First-principles data

- BiCuO3 (P2_1/c), (001)-oriented surface, 8.4-Å-thick slab: PBEsol E_vac − E_CBM 4.95 eV